{"formula": "ZrO2(-111) (monoclinic, clean surface)", "case": "surface O atom (bonded to 4 Zr; 2.1 Å below the surface's top heavy atom; one of 6 alike)", "xc": "r²SCAN+rVV10", "d_min(O–Zr) [angstrom]": 2.12, "distance from O to its farthest bonded Zr neighbor [angstrom]": 2.34}